Simulation summary

single Pt atom on freestanding 1H-phase MoS2 monolayer with two S vacancies on opposite faces at nearest sites, at the saddle point for penetration through the sheet / r2SCAN+rVV10 / distance from the sheet's mid-plane 0.47 Å / QTAIM charge of Pt -0.78 e / Hirshfeld moment on Pt 0.01 μ_B / N↑ − N↓ 0 μ_B / shortest Pt-Mo distance 2.31 Å / sheet deformation energy 4.03 eV
amorphous HfO2 with 6.7 OH per nm², reaction [C2H3O2]* + Hf(MeCp)2Me2 → Me* + [C2H3O2]Hf(MeCp)2Me* (Hf(MeCp)2Me2 = dimethylbis(methylcyclopentadienyl)hafnium) at a full inhibitor layer of acetic acid (bound by AcOH + OH* → C2H3O2* + H2O; 6.7 per nm²), 1.19 nm² cell / ωB97M-V//r2SCAN+rVV10 (remark: not checked against measurements; one patch of a glass that a learned potential made; other bonds change too) / energy of the adsorbed products relative to the separated reactants 0.72 eV
hexagonal Si3N4 in P6_3/m, β-Si3N4 structure, (11-20)[0001] shear, other stress components relaxed / r²SCAN / minimum eigenvalue of the acoustic tensor at 26.2% shear strain 33.9 GPa
monoclinic InGaZnO4 in P2/m, Li(Zn)–Hf(In) center, Ga and Zn ordered in rows, charge 0, on the In site with 6 O at 2.17 to 2.23 Å, atom: O with 1 Li at 1.99 Å, 1 Hf at 2.03 Å and 2 In at 2.13 to 2.15 Å, 2.0 Å from the defect / HSE06 ΔSCF on r2SCAN geometries (remark: such values missed their lab check) / O 1s XPS chemical shift vs. the equivalent site in the defect-free crystal -0.27 eV / ΔE_B(O 1s) relative to the perfect-crystal O site average -0.51 eV